First-principles data

r2SCAN with HSE06 band edges run on GeSi3 (space group P-4m2), interstitial copper atom, atomically ordered alloy (remark: a lower state may be missing; this method missed its lab check) finished: most positive thermodynamically stable charge state = 1 e, minimum stable charge q_min = 0.00 e
r2SCAN with HSE06 band edges run on tetragonal ZrO2, silver on the zirconium site finished: most positive thermodynamically stable charge state = 1 e, minimum stable charge q_min = -3 e
DD-RSH-CAM run on rutile GeO2 (space group P42/mnm), interstitial ruthenium atom (remark: a further charge may be stable; a lower state may be missing; this method missed its lab check) finished: most positive thermodynamically stable charge state = 4 e, minimum stable charge q_min = 0.00 e
r2SCAN+rVV10 with HSE06 band edges run on As2Se3 (space group C2/m), Zr on As's site, on the 4i site with 6 Se neighbours at a mean 2.68 Å (remark: this method missed its lab check) finished: most positive thermodynamically stable charge state = 1 e, minimum stable charge q_min = -1 e
r2SCAN with HSE06 band edges run on MgO (space group Fm-3m), H on O's site (remark: a further charge may be stable; this method missed its lab check) finished: most positive thermodynamically stable charge state = 1 e, minimum stable charge q_min = 0.00 e
HSE run on InAl7N8 (space group Cm), Au on Al's site, an ordered alloy, on the 4b site with 4 N neighbours at a mean 1.90 Å (remark: a lower state may be missing) finished: most positive thermodynamically stable charge state = 1 e
HSE run on macedonite (PbTiO3), tungsten on the titanium site (remark: a further charge may be stable) finished: most positive thermodynamically stable charge state = 2 e, minimum stable charge q_min = 0.00 e
DD-RSH-CAM run on rutile SnO2, tantalum on the tin site (remark: a further charge may be stable; this method missed its lab check) finished: most positive thermodynamically stable charge state = 1 e, minimum stable charge q_min = 0.00 e
HSE run on 2H-MoS2 (space group P63/mmc), interstitial Mg (remark: a further charge may be stable; a lower state may be missing; this method missed its lab check) finished: most positive thermodynamically stable charge state = 2 e, minimum stable charge q_min = 0.00 e
HSE run on α-TeO2 (space group P41212), silicon on the tellurium site (remark: a further charge may be stable) finished: most positive thermodynamically stable charge state = 0.00 e, minimum stable charge q_min = -2 e
DD-RSH-CAM run on ScAl7N8 (space group Cm), germanium on the aluminum site, ordered-alloy cell, site 2a, N coordination number 4, mean interatomic distance to these N atoms 1.91 Å (remark: a further charge may be stable; this method missed its lab check) finished: most positive thermodynamically stable charge state = 1 e
r2SCAN with HSE06 band edges run on HfSiO4 (space group I41/amd), interstitial aluminum atom (remark: a lower state may be missing) finished: most positive thermodynamically stable charge state = 3 e
r2SCAN with HSE06 band edges run on sapphire (Al2O3), lead on the aluminum site (remark: this method missed its lab check) finished: most positive thermodynamically stable charge state = 1 e, minimum stable charge q_min = -1 e
HSE run on 1T-HfS2 (space group P-3m1), Cr on Hf's site (remark: this method missed its lab check) finished: most positive thermodynamically stable charge state = 0.00 e, minimum stable charge q_min = -1 e
HSE run on α-GeSe, interstitial nickel atom (remark: a lower state may be missing; a further charge may be stable; a charge may not be stable; this method missed its lab check) finished: most positive thermodynamically stable charge state = 2 e
r2SCAN with HSE06 band edges run on normal spinel MgAl2O4, arsenic on the magnesium site finished: most positive thermodynamically stable charge state = 3 e, minimum stable charge q_min = -1 e
r2SCAN with HSE06 band edges run on cubic Sc2O3, sulfur on the oxygen site (remark: a further charge may be stable) finished: most positive thermodynamically stable charge state = 6 e, minimum stable charge q_min = 0.00 e
HSE run on In-site Se in free-standing InSe single layer finished: maximum stable defect charge q_max = 1 e, most negative thermodynamically stable charge = -1 e
HSE run on 2H-WS2, gallium on the tungsten site (remark: a lower state may be missing; not checked against measurements) finished: most positive thermodynamically stable charge state = 0.00 e
DD-RSH-CAM run on wurtzite GaN (space group P63mc), interstitial Mg (remark: a further charge may be stable; a lower state may be missing; this method missed its lab check) finished: most positive thermodynamically stable charge state = 2 e, minimum stable charge q_min = 0.00 e
DD-RSH-CAM run on bixbyite In2O3 (space group Ia-3), B on In's site, on the 24d site with 6 O neighbours at a mean 2.19 Å (remark: the carriers may be the host's own; a charge may not be stable) finished: most positive thermodynamically stable charge state = 4 e
r2SCAN with HSE06 band edges run on cubic Y2O3 (space group Ia-3), interstitial chlorine atom (remark: a lower state may be missing; the guest may have taken a host atom's site; a further charge may be stable) finished: most positive thermodynamically stable charge state = 1 e, minimum stable charge q_min = -1 e
HSE run on HfZrO4 (space group P21), chromium on the hafnium site, atomically ordered alloy (remark: a further charge may be stable; this method missed its lab check) finished: most positive thermodynamically stable charge state = 2 e
r2SCAN with HSE06 band edges run on zinc-blende BP (space group F-43m), interstitial chromium atom (remark: a lower state may be missing; a charge may not be stable) finished: most positive thermodynamically stable charge state = 2 e
DD-RSH-CAM run on 3C-SiC (space group F-43m), cobalt on the carbon site (remark: a lower state may be missing; a further charge may be stable; this method missed its lab check) finished: most positive thermodynamically stable charge state = 3 e
DD-RSH-CAM run on rutile TiO2 (space group P42/mnm), F on O's site (remark: a further charge may be stable; this method missed its lab check) finished: most positive thermodynamically stable charge state = 1 e, minimum stable charge q_min = 0.00 e
DD-RSH-CAM run on 2H-MoSe2 (space group P63/mmc), chlorine on the selenium site (remark: this method missed its lab check) finished: most positive thermodynamically stable charge state = 1 e
r2SCAN with HSE06 band edges run on cubic SrTiO3 (space group Pm-3m), B on O's site finished: most positive thermodynamically stable charge state = 5 e, minimum stable charge q_min = 0.00 e
r2SCAN with HSE06 band edges run on ZrSiO4 (space group I41/amd), titanium on the zirconium site (remark: this method missed its lab check) finished: most positive thermodynamically stable charge state = 0.00 e
HSE run on Dy2O3 (space group Ia-3), interstitial copper atom (remark: a lower state may be missing; the carriers may be the host's own; a charge may not be stable; a further charge may be stable; this method missed its lab check) finished: most positive thermodynamically stable charge state = 3 e
DD-RSH-CAM run on β-MoSi2 (space group P6222), I on Si's site (remark: a charge may not be stable; a further charge may be stable; this method missed its lab check) finished: most positive thermodynamically stable charge state = 3 e, minimum stable charge q_min = -1 e
HSE run on tetragonal BaTiO3 (space group P4mm), Ru on Ti's site (remark: the perfect host is probably unstable at 0 K; a charge may not be stable) finished: most positive thermodynamically stable charge state = 4 e